DFT results

## a-Si$_{0.72}$Ba$_{0.28}$O$_{1.72}$
r²SCAN+rVV10 results
remark: a learned potential made the glass
gravimetric density: 3.474 g/cc
elastic modulus (E): 58.586 GPa
mean coordination of the cations: 5.005
average bond length d$_{avg}$: 2.137 Å
per-atom formation energy: -3.102 eV per atom

## amorphous Hf62Mg17Zr15Si6 oxynitride with 11% N
r²SCAN+rVV10 results
remark: a learned potential made the glass
specific mass: 7.65 g/cc

## a-In$_{0.51}$Si$_{0.26}$Sn$_{0.23}$O$_{1.75}$
r²SCAN+rVV10 results
remark: a learned potential made the glass
specific mass: 5.63 g/cc

## a-Se$_{0.53}$Te$_{0.17}$Sb$_{0.16}$Ge$_{0.14}$
r²SCAN+rVV10 results
remark: a learned potential made the glass
specific mass: 4.88 g/cc

## Fe$_{0.72}$B$_{0.19}$Ti$_{0.09}$ amorphous alloy
r2SCAN meta-GGA results
remark: a learned potential made the glass
specific mass: 7.02 g/cc

## a-InSnGaO$_x$ (In:Sn:Ga = 56:27:17)
r²SCAN+rVV10 results
remark: a learned potential made the glass
gravimetric density: 6.646 g/cc
elastic modulus (E): 122.057 GPa
mean coordination of the cations: 5.643
average bond length d$_{avg}$: 2.101 Å
per-atom formation energy: -1.818 eV per atom

## amorphous silicon magnesium oxynitride (Si$_{0.6}$Mg$_{0.4}$O$_{0.625}$N$_{0.65}$)
r²SCAN+rVV10 results
remark: a learned potential made the glass
gravimetric density: 2.926 g/cc
elastic modulus (E): 158.593 GPa
mean coordination of the cations: 4.272
average bond length d$_{avg}$: 1.870 Å
per-atom formation energy: -2.006 eV per atom

## Fe$_{0.74}$B$_{0.16}$Mo$_{0.1}$ amorphous alloy
r2SCAN meta-GGA results
remark: a learned potential made the glass
specific mass: 7.76 g/cc

## amorphous silicon aluminum scandium oxynitride (Si$_{0.61}$Al$_{0.34}$Sc$_{0.05}$O$_{1.14}$N$_{0.443}$)
a learned potential results
specific mass: 2.736 g/cc
number density: 80.321 atoms/nm³
average cation CN: 4.154

## amorphous Si84Sr16 oxynitride with 73% N
r²SCAN+rVV10 results
remark: a learned potential made the glass
specific mass: 3.14 g/cc

## a-Se$_{0.37}$Sb$_{0.34}$S$_{0.29}$
r²SCAN+rVV10 results
remark: a learned potential made the glass
specific mass: 4.62 g/cc

## a-Hf$_{0.58}$Ta$_{0.31}$Nb$_{0.11}$O$_{2.21}$
r²SCAN+rVV10 results
remark: a learned potential made the glass
gravimetric density: 8.100 g/cc
elastic modulus (E): 107.583 GPa
mean coordination of the cations: 6.027
average bond length d$_{avg}$: 2.047 Å
per-atom formation energy: -3.379 eV per atom